When TiTaAl₆ in P4/mmm, tetragonal is calculated with r2SCAN, the atomic volume is 15.6 Å³/atom. We ran PBE on AuCuSn₂ in P3m1, trigonal (biaxially strained by -2.4% in the (0001) plane) and found that its atomic volume is 20.8 Å³/atom.